[RPBE] Ta (tantalum) in Im-3m, No. 229, tensile loading in the [211] direction, uniaxial stress state: true tensile stress at 15% strain = 13.9 GPa, true tensile stress at 16.2% strain = 13.9 GPa, true tensile stress at 16.6% strain = 13.9 GPa